a pair of neutral Si and K atoms in vacuum (collision treated classically, repulsive wall only, lowest state found, as a function of relative translational energy) was studied in scalar-relativistic CCSD(T) (remark: not checked against measurements), where its diffusion cross-section Q⁽¹⁾ at E = 100 eV equals 3.41 Å², its diffusion cross-section Q⁽¹⁾ at E = 300 eV equals 1.83 Å², its diffusion cross-section Q⁽¹⁾ at E = 1000 eV equals 0.781 Å² and its diffusion cross-section Q⁽¹⁾ at E = 3000 eV equals 0.334 Å².
a pair of neutral He and Sn atoms in vacuum (collision treated classically, repulsive wall only, lowest state found, as a function of relative translational energy) was studied in scalar-relativistic ωB97M-V (remark: not checked against measurements), where its diffusion cross-section Q⁽¹⁾ at E = 100 eV equals 1.79 Å², its diffusion cross-section Q⁽¹⁾ at E = 300 eV equals 0.876 Å², its diffusion cross-section Q⁽¹⁾ at E = 1000 eV equals 0.357 Å² and its diffusion cross-section Q⁽¹⁾ at E = 3000 eV equals 0.132 Å².